First-principles data

orthorhombic Nb2WMo (space group Pmmm)
functional: HSE06
remark: doubtful: it includes the strain energy of another functional's geometry
formation energy: -0.07 eV atom⁻¹

Hf3MoZr2C2N4 (space group Amm2)
functional: PET-OMat-S (machine-learned potential)
K0: 247 GPa

cubic Rb2AuCl (space group Fm-3m)
functional: rSCAN
cell volume per atom: 32.9 Å^3/atom

L12 Ni3Sn
functional: PBEsol+DMFT
highest long-lived on-site d-electron moment in the paramagnetic (PM) phase: 0.084 Bohr magnetons
largest unscreened (instantaneous) d-shell local moment: 0.985 Bohr magnetons
mass enhancement factor: 1.605